Relaxed structures from a DFT study of V on Al's site at the threading mixed (a+c) dislocation in AlN (P63mc)

They can include metastable forms and reference structures, such as a clean host or a free molecule. Learned potentials proposed many of the starting structures, and made any amorphous part.

The defect in the dipole's cell (Al335N336V, charge +2), relaxed in r2SCAN:
672
Lattice="18.421 -18.8895 1.8583 18.7425 18.8895 -2.6399 0 0 9.9566" pbc="T T T"
N 13.518 11.825 -1.666
N 22.896 11.658 -1.546
Al 27.478 7.244 -1.423
N 16.705 11.749 -1.439
N 19.836 11.695 -1.414
Al 25.934 9.86 -1.279
N 21.576 14.376 -1.272
N 15.363 14.511 -1.303
N 18.514 14.41 -1.224
Al 26.059 4.588 -1.057
Al 24.429 7.214 -1.089
Al 13.49 9.937 -1.142
Al 15.109 7.2 -0.993
Al 22.875 9.874 -1.002
Al 24.465 12.525 -1.022
N 20.403 17.1 -0.956
Al 23.027 4.526 -0.85
Al 18.258 7.212 -0.881
Al 21.364 7.203 -0.913
Al 16.658 9.914 -0.926
Al 19.792 9.891 -0.884
Al 15.149 12.652 -0.892
N 17.323 17.16 -0.922
Al 27.894 2.042 -0.776
Al 16.83 4.514 -0.798
Al 19.952 4.519 -0.772
Al 18.32 12.592 -0.77
Al 21.417 12.569 -0.815
Al 24.832 1.869 -0.687
Al 34.501 0.989 -0.621
Al 31.419 1.235 -0.642
Al 18.672 1.82 -0.583
Al 21.755 1.825 -0.61
Al 17.074 15.342 -0.55
Al 20.113 15.287 -0.555
Al 29.567 -0.466 -0.508
Al 26.59 -0.75 -0.405
N 31.872 4.679 -0.325
Al 18.938 18.021 -0.243
Al 9.442 0.453 -0.069
Al 33.412 3.707 -0.092
V 28.457 -3.411 -0.038
N 7.098 4.42 -0.009
Al 6.558 0.782 0.061
Al 3.503 0.872 0.074
Al 27.158 -6.286 0.182
Al 13.174 -3.683 0.226
N 28.959 4.669 0.302
N 8.836 7.11 0.308
Al 5.433 3.54 0.395
Al 30.295 -6.15 0.537
N 10.374 4.276 0.481
N 27.426 7.261 0.456
N 10.409 9.94 0.472
N 8.717 -4.666 0.625
Al 8.622 3.432 0.606
N 25.891 9.887 0.606
Al 11.763 -6.372 0.697
Al 30.533 3.942 0.692
Al 7.193 6.208 0.705
N 11.963 7.123 0.661
N 7.17 -7.274 0.784
N 26.043 4.567 0.823
N 24.407 7.215 0.797
N 13.525 9.938 0.777
Al 29.004 6.426 0.868
N 15.125 7.192 0.92
N 22.847 9.891 0.889
N 24.41 12.565 0.865
Al 10.252 -9.017 0.963
Al 10.272 -3.873 0.988
N 32.678 -1.524 0.979
N 13.676 4.414 0.966
N 23.037 4.512 1.042
Al 10.36 6.121 1.048
N 18.267 7.208 1.023
N 21.36 7.202 0.982
Al 27.465 9.018 1.029
N 16.665 9.922 0.982
N 19.778 9.905 1.015
N 15.173 12.682 1.026
N 27.954 1.97 1.107
N 16.852 4.495 1.11
N 19.97 4.506 1.127
N 18.296 12.622 1.134
N 21.376 12.6 1.082
Al 8.743 -6.413 1.194
N 5.827 -4.574 1.165
N 24.863 1.839 1.213
Al 11.934 8.964 1.209
N 34.525 1.054 1.286
N 31.462 1.354 1.253
N 12.502 1.613 1.328
N 15.604 1.764 1.311
N 18.698 1.801 1.319
N 21.784 1.805 1.29
Al 25.974 6.356 1.297
N 20.046 15.325 1.344
N 16.983 15.363 1.349
Al 32.654 -3.253 1.396
N 29.554 -0.517 1.35
Al 27.609 3.762 1.373
Al 13.555 6.253 1.425
Al 24.406 8.989 1.365
Al 13.572 11.72 1.394
N 7.798 -1.967 1.498
N 20.51 -0.905 1.523
N 23.58 -0.891 1.501
N 26.606 -0.776 1.477
Al 12.16 3.437 1.543
Al 22.923 6.31 1.539
Al 15.088 9.003 1.477
Al 22.917 11.653 1.543
N 4.734 -1.833 1.612
N 11.32 -1.329 1.629
N 14.349 -0.995 1.629
N 17.431 -0.918 1.562
Al 24.603 3.647 1.632
Al 16.716 6.308 1.603
Al 19.838 6.309 1.635
Al 18.23 9.004 1.594
Al 21.335 8.988 1.556
Al 16.724 11.704 1.627
N 22.324 -14.385 1.717
N 19.206 -14.339 1.733
Al 7.39 -3.748 1.726
N 19.227 -3.614 1.745
N 22.31 -3.614 1.72
N 28.292 -3.347 1.671
Al 34.325 -0.746 1.665
Al 15.319 3.58 1.718
Al 21.542 3.615 1.747
Al 19.845 11.68 1.666
N 18.88 18.056 1.653
N 25.392 -3.578 1.776
Al 31.304 -0.483 1.796
N 9.415 0.487 1.793
Al 18.447 3.612 1.774
N 33.381 3.781 1.779
Al 15.441 14.418 1.831
Al 21.569 14.354 1.817
N 16.148 -14.275 1.885
N 20.929 -11.686 1.872
N 24.079 -11.732 1.933
N 22.544 -9.019 1.931
N 20.929 -6.317 1.868
N 24.052 -6.317 1.907
N 16.166 -3.635 1.855
N 6.566 0.823 1.95
Al 23.363 0.931 1.927
Al 26.467 1.05 1.871
Al 29.634 1.52 1.944
Al 18.509 14.384 1.867
Al 18.85 -17.974 1.966
N 17.83 -11.647 1.968
N 19.424 -8.994 1.952
N 17.835 -6.31 1.952
Al 4.411 -3.642 1.987
Al 14.126 0.833 2.007
N 3.521 0.9 1.972
Al 17.192 0.897 1.986
Al 20.273 0.909 1.968
N 16.336 -8.983 2.12
N 25.691 -9.021 2.055
N 27.203 -6.242 2.082
N 13.148 -3.759 2.092
Al 28.215 -1.514 2.117
Al 33.057 2.003 2.05
Al 20.392 17.076 2.125
Al 20.734 -15.293 2.222
N 14.763 -11.61 2.233
N 14.772 -6.343 2.174
Al 19.002 -1.802 2.201
Al 22.075 -1.794 2.172
Al 25.152 -1.735 2.178
Al 11.174 0.522 2.177
Al 17.332 17.132 2.162
Al 17.665 -15.253 2.302
Al 15.94 -1.826 2.276
Al 9.492 -1.493 2.334
Al 6.354 -1.014 2.284
Al 3.261 -0.92 2.349
N 5.456 3.578 2.302
Al 22.471 -12.616 2.427
N 13.262 -8.974 2.435
Al 17.725 -4.508 2.444
Al 20.785 -4.508 2.368
Al 23.871 -4.498 2.391
Al 12.897 -1.969 2.39
Al 19.37 -12.579 2.451
Al 20.974 -9.904 2.508
Al 19.392 -7.202 2.517
Al 22.488 -7.216 2.488
N 30.444 -6.085 2.489
Al 26.976 -4.417 2.508
N 8.642 3.444 2.499
N 30.391 3.665 2.454
Al 16.314 -12.535 2.635
Al 17.893 -9.88 2.611
Al 24.095 -9.932 2.555
Al 25.621 -7.201 2.594
N 11.711 -6.342 2.576
Al 14.711 -4.553 2.644
N 7.223 6.23 2.614
N 11.721 -11.596 2.65
Al 16.336 -7.205 2.682
Al 8.199 1.596 2.655
Al 5.12 1.747 2.665
Al 2.044 1.808 2.674
N 28.953 6.358 2.748
Al 27.239 -9.946 2.756
N 10.201 -8.994 2.844
N 10.143 -3.655 2.76
Al 31.946 4.59 2.788
Al 14.834 -9.854 2.867
Al 28.788 -7.107 2.874
N 27.42 8.982 2.912
Al 13.294 -12.473 3.021
Al 13.291 -7.208 2.998
N 10.416 6.129 2.97
N 8.686 -6.359 3.072
Al 11.7 -4.553 3.093
Al 7.101 4.376 3.053
N 11.973 8.964 3.125
N 32.355 -3.417 3.167
N 27.518 3.661 3.243
N 25.925 6.311 3.183
Al 11.784 -9.849 3.251
N 13.583 6.246 3.335
N 24.369 8.969 3.253
N 13.56 11.778 3.303
Al 10.26 -7.245 3.439
Al 30.885 -4.508 3.373
N 12.139 3.453 3.434
Al 29.074 4.622 3.424
N 22.886 6.281 3.433
Al 8.803 7.083 3.367
N 15.098 9.017 3.387
N 22.895 11.658 3.432
N 24.549 3.591 3.524
N 16.71 6.301 3.508
N 19.814 6.294 3.535
N 18.223 9.011 3.496
N 21.314 8.983 3.451
Al 10.371 9.892 3.527
N 16.717 11.739 3.534
N 7.285 -3.66 3.591
N 34.267 -0.754 3.553
N 15.298 3.563 3.624
N 21.5 3.58 3.645
Al 10.413 4.291 3.564
Al 27.479 7.241 3.555
N 19.836 11.697 3.564
Al 8.838 -4.623 3.744
N 31.317 -0.556 3.662
N 18.415 3.588 3.677
Al 11.944 7.115 3.722
Al 25.934 9.86 3.7
N 21.568 14.378 3.71
N 15.354 14.489 3.712
N 23.328 0.882 3.828
N 26.443 0.951 3.775
N 29.561 1.324 3.822
N 18.49 14.417 3.767
N 18.866 -17.944 3.867
Al 7.22 -7.253 3.882
N 4.335 -3.594 3.878
N 14.1 0.799 3.902
N 17.16 0.864 3.886
N 20.238 0.874 3.868
N 33.035 2.041 3.934
Al 26.061 4.583 3.923
Al 24.43 7.212 3.89
Al 13.504 9.915 3.855
N 28.277 -1.725 4.017
Al 13.652 4.449 4.028
Al 15.113 7.193 3.989
Al 22.876 9.874 3.976
Al 24.464 12.525 3.957
N 20.399 17.1 4.025
N 20.75 -15.265 4.124
N 18.971 -1.836 4.099
N 22.058 -1.83 4.074
N 25.16 -1.795 4.078
Al 32.696 -1.598 4.09
N 11.155 0.554 4.052
Al 23.03 4.523 4.129
Al 18.261 7.209 4.099
Al 21.366 7.202 4.066
Al 16.664 9.908 4.057
Al 19.792 9.892 4.095
Al 15.163 12.63 4.106
N 17.319 17.151 4.061
N 17.668 -15.219 4.198
N 15.902 -1.865 4.172
N 9.432 -1.382 4.236
N 6.292 -0.958 4.186
N 3.199 -0.874 4.248
Al 27.902 2.031 4.212
Al 16.832 4.511 4.182
Al 19.954 4.518 4.206
Al 18.318 12.594 4.212
Al 21.416 12.57 4.165
N 19.368 -12.558 4.347
N 22.484 -12.59 4.329
Al 5.844 -4.596 4.265
N 17.689 -4.537 4.338
N 20.774 -4.529 4.268
N 23.905 -4.517 4.296
N 12.879 -2.024 4.268
Al 24.844 1.855 4.296
N 20.973 -9.893 4.408
N 19.373 -7.21 4.412
N 22.491 -7.217 4.391
N 27.119 -4.435 4.419
Al 29.585 -0.503 4.443
Al 34.518 1.002 4.372
Al 31.426 1.23 4.353
Al 12.503 1.675 4.399
Al 15.587 1.791 4.386
Al 18.675 1.819 4.395
Al 21.762 1.822 4.368
Al 17.005 15.335 4.444
Al 20.096 15.288 4.427
N 16.293 -12.514 4.521
N 17.872 -9.873 4.503
N 24.113 -9.92 4.462
N 25.654 -7.2 4.505
N 14.651 -4.59 4.527
N 8.146 1.663 4.545
Al 17.395 -17.022 4.594
N 16.294 -7.22 4.571
Al 7.747 -2.042 4.599
Al 17.414 -0.895 4.64
Al 20.491 -0.887 4.601
Al 23.571 -0.87 4.583
Al 26.656 -0.805 4.561
N 1.994 1.848 4.572
N 5.076 1.795 4.563
N 27.27 -9.951 4.67
Al 4.71 -1.864 4.691
Al 11.292 -1.211 4.726
Al 14.336 -0.954 4.706
N 31.859 4.671 4.65
Al 18.926 18.016 4.736
Al 19.248 -14.365 4.815
Al 22.348 -14.413 4.791
N 14.792 -9.869 4.753
N 28.834 -7.134 4.782
Al 19.215 -3.596 4.824
Al 22.301 -3.595 4.798
Al 25.424 -3.552 4.843
N 13.236 -12.519 4.899
N 13.233 -7.238 4.882
Al 20.918 -6.305 4.945
Al 16.164 -3.609 4.941
Al 9.444 0.453 4.909
Al 33.409 3.711 4.885
Al 16.21 -14.305 4.979
Al 20.943 -11.697 4.951
Al 24.071 -11.748 5.002
Al 19.432 -8.99 5.034
Al 22.534 -9.018 5.006
Al 17.838 -6.298 5.036
Al 24.031 -6.306 4.98
N 11.615 -4.634 4.96
Al 28.644 -3.46 5.048
Al 6.559 0.782 5.039
N 7.097 4.418 4.968
Al 17.865 -11.658 5.054
N 11.735 -9.881 5.132
Al 25.665 -9.031 5.124
Al 27.179 -6.255 5.148
N 30.443 -4.323 5.111
Al 3.508 0.872 5.054
Al 16.361 -8.981 5.21
Al 13.174 -3.683 5.204
Al 14.813 -11.635 5.328
N 10.201 -7.28 5.318
Al 14.793 -6.323 5.268
N 28.956 4.66 5.285
N 8.832 7.102 5.284
Al 5.434 3.54 5.373
N 27.425 7.259 5.434
N 10.396 9.91 5.441
Al 13.305 -8.985 5.53
N 10.374 4.274 5.459
Al 30.356 -6.221 5.587
N 8.716 -4.666 5.604
Al 8.622 3.431 5.584
N 11.963 7.12 5.64
N 25.891 9.887 5.584
Al 11.763 -6.372 5.676
Al 30.529 3.934 5.688
Al 7.191 6.205 5.683
Al 11.779 -11.623 5.75
N 7.17 -7.274 5.762
N 26.045 4.562 5.802
Al 29.002 6.422 5.847
N 24.407 7.214 5.776
N 13.517 9.946 5.77
N 24.409 12.565 5.844
Al 10.251 -9.018 5.942
N 13.677 4.414 5.945
N 15.125 7.195 5.901
N 22.846 9.891 5.868
Al 10.271 -3.873 5.967
N 32.66 -1.598 5.971
N 23.039 4.509 6.021
Al 10.359 6.119 6.026
N 18.267 7.209 6.002
N 21.361 7.202 5.961
Al 27.465 9.017 6.007
N 16.664 9.925 5.962
N 19.777 9.906 5.993
N 15.151 12.661 6.007
N 5.824 -4.574 6.145
N 27.952 1.958 6.091
N 16.852 4.496 6.089
N 19.971 4.506 6.106
N 18.286 12.619 6.113
N 21.372 12.599 6.061
Al 8.743 -6.413 6.173
Al 32.309 -3.41 6.193
N 31.459 1.331 6.243
N 24.873 1.825 6.193
Al 11.931 8.962 6.187
N 29.557 -0.548 6.315
N 34.517 1.028 6.273
N 12.502 1.613 6.307
N 15.605 1.764 6.29
N 18.699 1.801 6.297
N 21.788 1.803 6.268
Al 25.974 6.353 6.275
Al 24.406 8.989 6.343
N 20.023 15.322 6.324
N 16.91 15.351 6.338
Al 27.608 3.751 6.355
Al 13.555 6.254 6.403
Al 13.512 11.772 6.371
N 17.343 -16.991 6.491
N 7.797 -1.967 6.477
N 17.434 -0.918 6.54
N 20.516 -0.906 6.501
N 23.596 -0.896 6.481
N 26.661 -0.836 6.455
Al 12.16 3.437 6.521
Al 22.924 6.308 6.517
Al 15.08 9.015 6.454
Al 21.334 8.989 6.534
Al 22.914 11.653 6.521
N 4.732 -1.833 6.591
N 11.321 -1.329 6.608
N 14.35 -0.995 6.608
Al 34.291 -0.792 6.644
Al 24.606 3.639 6.609
Al 16.715 6.311 6.581
Al 19.838 6.31 6.613
Al 18.227 9.008 6.572
Al 16.704 11.716 6.607
Al 19.838 11.682 6.644
N 18.858 18.05 6.632
N 22.325 -14.385 6.695
N 19.207 -14.337 6.711
Al 7.387 -3.748 6.705
N 19.233 -3.614 6.723
N 22.327 -3.614 6.699
N 25.45 -3.587 6.748
Al 15.319 3.58 6.696
Al 21.543 3.613 6.724
Al 15.261 14.445 6.722
N 20.931 -6.317 6.846
N 16.167 -3.635 6.833
Al 31.308 -0.519 6.773
N 9.415 0.487 6.771
Al 26.476 1.012 6.835
Al 18.447 3.613 6.752
N 33.381 3.777 6.753
Al 18.464 14.386 6.83
Al 21.556 14.356 6.792
Al 18.859 -17.97 6.947
N 16.148 -14.273 6.865
N 20.929 -11.685 6.85
N 24.078 -11.733 6.911
N 17.83 -11.647 6.946
N 19.424 -8.993 6.931
N 22.544 -9.019 6.909
N 17.836 -6.31 6.93
N 24.055 -6.319 6.884
N 6.565 0.822 6.928
Al 20.275 0.909 6.945
Al 23.366 0.926 6.904
Al 29.613 1.444 6.899
N 25.688 -9.025 7.034
Al 4.406 -3.642 6.967
N 28.615 -3.466 6.959
Al 14.126 0.833 6.985
N 3.52 0.899 6.951
Al 17.193 0.897 6.964
Al 33.054 1.996 7.025
N 16.335 -8.983 7.099
N 27.204 -6.26 7.063
N 13.148 -3.759 7.07
Al 22.083 -1.795 7.148
Al 25.171 -1.75 7.145
Al 28.271 -1.6 7.127
Al 17.296 17.122 7.126
Al 20.377 17.075 7.099
Al 20.736 -15.292 7.201
N 14.76 -11.613 7.212
N 14.772 -6.343 7.152
Al 19.006 -1.802 7.178
Al 11.174 0.522 7.155
Al 17.667 -15.249 7.283
Al 20.793 -4.507 7.344
Al 15.941 -1.825 7.254
Al 9.491 -1.492 7.312
Al 6.352 -1.015 7.262
Al 3.257 -0.92 7.328
N 5.456 3.577 7.28
Al 19.37 -12.578 7.43
Al 22.47 -12.616 7.405
N 13.261 -8.975 7.413
Al 17.728 -4.508 7.422
Al 23.896 -4.498 7.356
Al 27.045 -4.418 7.441
Al 12.898 -1.969 7.368
N 30.402 3.685 7.449
Al 20.974 -9.903 7.487
Al 24.093 -9.933 7.532
Al 19.393 -7.201 7.495
Al 22.489 -7.214 7.465
N 30.381 -6.186 7.466
N 8.642 3.444 7.477
Al 16.314 -12.533 7.614
N 11.719 -11.598 7.629
Al 17.893 -9.879 7.59
Al 25.622 -7.202 7.568
N 11.71 -6.342 7.554
Al 14.712 -4.553 7.622
Al 8.199 1.595 7.633
Al 5.119 1.746 7.643
N 7.221 6.228 7.592
Al 27.232 -9.958 7.732
Al 16.336 -7.205 7.66
N 10.142 -3.655 7.738
Al 2.042 1.806 7.652
N 28.952 6.365 7.726
Al 14.833 -9.855 7.845
N 10.2 -8.995 7.823
Al 31.955 4.598 7.77
Al 28.77 -7.152 7.854
Al 30.277 -4.319 7.896
N 10.415 6.129 7.948
N 27.42 8.984 7.89
Al 13.29 -12.477 7.998
Al 13.29 -7.208 7.976
Al 7.101 4.375 8.032
N 8.685 -6.359 8.051
Al 11.7 -4.553 8.071
N 32.105 -3.489 8.054
N 11.965 8.965 8.105
Al 11.783 -9.85 8.229
N 27.516 3.671 8.221
N 25.925 6.315 8.161
N 24.369 8.97 8.231
N 13.581 6.247 8.313
Al 8.801 7.08 8.347
Al 10.26 -7.245 8.418
N 12.139 3.453 8.412
Al 29.074 4.629 8.397
N 22.885 6.283 8.411
N 15.089 9.03 8.364
N 21.313 8.983 8.43
N 34.219 -0.78 8.53
N 24.546 3.597 8.499
Al 10.412 4.291 8.542
N 16.707 6.305 8.486
N 19.812 6.296 8.513
N 18.218 9.015 8.475
Al 10.362 9.885 8.512
N 7.282 -3.66 8.57
N 31.282 -0.557 8.647
N 15.297 3.564 8.602
N 21.498 3.582 8.623
Al 8.836 -4.623 8.722
N 26.425 0.968 8.739
N 18.413 3.59 8.655
Al 11.943 7.117 8.7
N 18.865 -17.948 8.847
N 20.234 0.875 8.846
N 23.32 0.887 8.806
N 29.546 1.328 8.785
Al 7.218 -7.254 8.86
N 4.327 -3.595 8.857
N 14.099 0.8 8.88
N 17.158 0.865 8.863
N 33.031 2.042 8.906
N 22.046 -1.83 9.049
N 25.135 -1.787 9.05
Al 32.622 -1.672 9.009
N 28.211 -1.649 9.037
N 11.153 0.555 9.03
Al 13.652 4.45 9.005
N 20.749 -15.267 9.103
N 15.9 -1.865 9.15
N 18.965 -1.836 9.077
N 17.666 -15.225 9.177
Al 5.839 -4.595 9.243
N 20.761 -4.532 9.243
N 12.878 -2.024 9.246
N 9.431 -1.381 9.214
N 6.288 -0.959 9.164
N 3.191 -0.875 9.227
N 19.368 -12.56 9.326
N 22.483 -12.592 9.308
N 17.685 -4.538 9.315
N 23.873 -4.519 9.263
N 20.971 -9.895 9.386
N 24.108 -9.923 9.44
N 19.37 -7.211 9.391
N 22.485 -7.219 9.369
N 26.998 -4.446 9.386
Al 12.502 1.675 9.378
Al 15.586 1.792 9.364
N 16.294 -12.515 9.5
N 17.871 -9.874 9.482
N 16.293 -7.22 9.549
N 25.638 -7.206 9.483
N 14.65 -4.59 9.505
N 8.145 1.663 9.524
N 5.074 1.794 9.542
Al 17.388 -17.032 9.572
N 27.263 -9.958 9.65
Al 7.744 -2.041 9.576
Al 17.411 -0.894 9.618
Al 20.483 -0.885 9.579
Al 23.549 -0.863 9.56
N 1.989 1.846 9.55
N 14.793 -9.867 9.731
N 29.914 -4.408 9.738
Al 4.704 -1.864 9.669
Al 11.291 -1.211 9.704
Al 14.334 -0.954 9.684
Al 19.247 -14.368 9.794
Al 22.347 -14.414 9.77
N 28.795 -7.167 9.775
Al 19.209 -3.596 9.802
Al 22.279 -3.594 9.774
Al 25.34 -3.53 9.836
N 13.24 -12.514 9.876
Al 20.942 -11.699 9.929
N 13.233 -7.238 9.86
Al 20.914 -6.306 9.924
N 11.616 -4.634 9.938
Al 16.162 -3.609 9.919
Al 16.21 -14.309 9.956
Al 24.07 -11.75 9.98
Al 17.865 -11.659 10.033
Al 19.431 -8.991 10.012
Al 22.532 -9.019 9.984
Al 17.836 -6.298 10.014
Al 24.02 -6.306 9.957
N 11.736 -9.879 10.11
Al 25.66 -9.037 10.101
Al 16.361 -8.98 10.188
Al 14.792 -6.322 10.246
Al 14.816 -11.633 10.305
N 10.201 -7.279 10.296
Al 13.306 -8.984 10.508
Al 11.781 -11.622 10.727
N 17.333 -16.998 11.467
